{"formula": "RuMg3I8", "sg": "P2/m, no. 10", "xc": "HSE06+D3", "magnetization M [μB per atom]": 0.0}
{"formula": "Ti4As3", "sg": "I-43d, no. 220", "xc": "DFT (r2SCAN)", "magnetization M [μB per atom]": 0.0}
{"formula": "NbMg2N3", "sg": "P2_1/c, no. 14", "xc": "DFT (r2SCAN)", "magnetization M [μB per atom]": 0.0}
{"formula": "TiHf3Te2", "sg": "P4mm, no. 99", "xc": "r2SCAN+D4", "magnetization M [μB per atom]": 0.0}
{"formula": "VLi2F6", "sg": "P-1, no. 2", "xc": "r2SCAN+rVV10", "remark": "the magnetic order is undecided", "magnetization M [μB per atom]": 0.1}
{"formula": "VTiO3", "sg": "R-3, no. 148", "xc": "DFT (r2SCAN)", "magnetization M [μB per atom]": 0.0}
{"formula": "La3B3N", "sg": "P-1", "xc": "DFT (r2SCAN)", "remark": "the magnetic order is undecided", "magnetization M [μB per atom]": 0.1}
{"formula": "In4CdAs4Te", "sg": "P-3m1, no. 164", "xc": "r2SCAN+rVV10", "magnetization M [μB per atom]": 0.0}